DFT results

Q: What does r2SCAN give for SrCaZn2F8 (space group I-4)?
A: The √⟨u_c²⟩ of F at 298 K is 0.129 Å and the r.m.s. amplitude of thermal vibration of F transverse to the c-axis at T = 298 K is 0.141 Å.

Q: What does r2SCAN and r2SCAN+rVV10 give for Mo2WTe6 (space group P-6m2)?
A: The largest ωLO among the polar modes is 293 cm^-1.